Calculated properties

[r2SCAN+U] NaAc4Co3O12 (No. 204): reflectance (450 nm) = 18 %, reflectance (550 nm) = 19 %, reflectance (633 nm) = 15 %, reflectance (650 nm) = 14 %
[r2SCAN meta-GGA] CaCu4Si2 (No. 65): reflectance (450 nm) = 43 %, reflectance (550 nm) = 51 %, reflectance (633 nm) = 59 %, reflectance (650 nm) = 59 %
[r2SCAN meta-GGA] Ni2HfSn (No. 194): reflectance (450 nm) = 45 %, reflectance (550 nm) = 44 %, reflectance (633 nm) = 45 %, reflectance (650 nm) = 45 %
[r2SCAN+rVV10] CaSb3 (No. 12): reflectance (450 nm) = 55 %, reflectance (550 nm) = 55 %, reflectance (633 nm) = 53 %, reflectance (650 nm) = 52 %